DFT results

With rev-vdW-DF2, we obtain for MoOBr$_2$* → MoBr$_2$* + O* on the Mo/Si-terminated (110) surface of tetragonal MoSi$_2$ a d$_{TS}$(Mo-O), breaking bond of 2.70 Å, a magnitude of the imaginary vibrational wavenumber at the saddle point, slab kept rigid of 57 cm-1, a net QTAIM charge on the adsorbate in the transition state of -1.86 e and a ΔZPE‡ (forward) of -0.03 eV.

Calculations on the loss of one O atom from adsorbed MoOCl$_4$ to the Mo(321) surface, leaving MoCl$_4$* and O*, at a CH$_3$ precoverage of 7.2 per nm² (cell cross-section 1.11 nm^2) with rev-vdW-DF2 (remark: the barrier may be too high, as the path starts above the reactants' lowest state; the layer rearranges into a higher form than its reference, and a lower one may exist; the search may have missed a lower arrangement of the layer) yield a d$_{TS}$(Mo-O), breaking bond of 2.56 Å, a magnitude of the imaginary vibrational wavenumber at the saddle point, slab kept rigid of 226 cm-1, a net QTAIM charge on the adsorbate in the transition state of -2.32 e and a ΔZPE‡ (forward) of -0.05 eV.